compound	method	ideal work of separation (W_sep) [J m-2]	shortest distance across the interface [Å]	interface dipole [eV]
Pm-3m BaZrO3(110) on R-3 Ba2BiSbO6(11-20)	r2SCAN+rVV10	2.40	2.04	-0.200